compound & system & theory & remark & lower bound on the uptake rate on Cu(111) relative to that on SiO$_{2}$ at 400 °C, as log10 & lower bound on the uptake rate on Cu(111) relative to that on SiO$_{2}$ at 550 °C, as log10 & orders of magnitude by which uptake on Cu(111) is faster than on SiO$_{2}$ at 400 °C, upper limit & orders of magnitude by which uptake on Cu(111) is faster than on SiO$_{2}$ at 550 °C, upper limit \\
\hline
clean Cu(111) vs. amorphous SiO$_{2}$ with 4.1 OH/nm² & initial uptake of WCl5 with no inhibitor, precursor gas at 10 Pa & transition-state theory on rev-vdW-DF2//r2SCAN+rVV10 (no better than guessing on published processes) & this method missed its lab check on sticking probabilities; first steps on ideal surfaces, not a film's selectivity; one patch of a glass that a learned potential made; the limits are for a further step that takes 1 s or no time; the slab has a lower form; this approach missed its lab check on selectivity; uptake on Cu(111) may be too high & -0.2 & -2.5 & 2.0 & 2.3 \\